Calculations on Si-O bond breaking by aqueous F⁻ etchant in the Si(OH)3-OZr(OH)3 cluster model of Zr silicate (1 M etchant, 3 more waters treated explicitly, associative channel) with r²SCAN-D4/SMD//B3LYP-D4 (remark: this method missed its lab check; the metal has fewer neighbors than in many solids, so may react far more easily than its film; the metal may hold too few waters; forms with a further bridge, which can be much lower, were left out) yield a Gibbs energy barrier at 25 °C (largest rise from the reactants or any minimum reached first) of 71.9 kJ/mol and a log10 of the Eyring rate per bond in s⁻¹ (25 °C, 1 mol/L of etchant) of 0.2.

Calculations on the aqueous cleavage of the Si-N bond of Si(NH2)2F-NHSiH3 (a cluster model of silicon nitride) by HF (3 further explicit waters, etchant at 1 mol/L, an alternative to the lowest path found, associative path) with ωB97M-V/SMD//B3LYP-D4 (remark: this method missed its lab check; ωB97M-V's Si-N barriers are far below those from measured etch rates) yield a Gibbs energy barrier at 25 °C (largest rise from the reactants or any minimum reached first) of 77.2 kJ/mol.